## Al4 Ga1 P5(100) surface (No. 119), 7.8 Å slab
r²SCAN results
calculated Eg: 1.70 eV